Q: What does PET-MAD-S 1.6 (machine-learned potential) give for PbHgSSe [R3m, no. 160]?
A: The formation energy from the elements is -0.38 eV atom⁻¹.

Q: What does MACE-MPA-0 (machine-learned potential) give for the rhodium silicide Rh3Si2 [P-3m1, no. 164]?
A: The cell volume per atom is 14.1 Å³/atom.